DFT results

Calculations on a nickel substitutional on gallium in GaN (charge 0, spin 3/2, about C3v symmetry, nucleus: Ga with 4 N at 1.95 Å, 5.51 Å from the atom with the most spin, mean of 3 alike) with HSE06 (remark: the isotropic part lacks core polarization) yield a ⁶⁹Ga isotropic hyperfine coupling of -0.89 MHz and a ⁶⁹Ga anisotropic hyperfine parameter b (A∥ = a + 2b) of 0.12 MHz.